Computed values

formula, symmetry, system, theory, remark, result
MnCo2Pt8, C2/m, -, vdW-DF-cx, -, average DOS within approximately ±0.4 eV of the Fermi level 1.156 states/eV per atom; spin polarization near the Fermi level -16.62 %; largest on-site spin moment 3.642 μ_B
CoNi₂RuSi₈, R3̄m, "-3% uniaxial strain along [1-100], other dimensions held", HSE, -, average DOS within approximately ±0.4 eV of the Fermi level 0.201 states/eV per atom
S₄Se₄Sn₃W, R3m, -, SCAN, -, average DOS within approximately ±0.4 eV of the Fermi level 0.396 states/eV per atom
Sn6Ge7Pb3, Pm, -, HSE, -, average DOS within approximately ±0.4 eV of the Fermi level 0.117 states/eV per atom
CuPdSr₄Zn₂, P6̄2m, -, r²SCAN, doubtful, average DOS within approximately ±0.4 eV of the Fermi level 0.691 states/eV per atom; configurational energy (P6̄m2 ordering taken as zero) 0.845 meV per atom
Co4CuSe8, F-43m, -, vdW-DF3-opt1, -, average DOS within approximately ±0.4 eV of the Fermi level 0.533 states/eV per atom
Nb₃S₅Se₃Sn, P3m1, at 2 GPa, LDA, -, average DOS within approximately ±0.4 eV of the Fermi level 0.500 states/eV per atom
Nb₂TaTe₈W, P6̄m2, -, r2SCAN+rVV10, -, average DOS within approximately ±0.4 eV of the Fermi level 0.585 states/eV per atom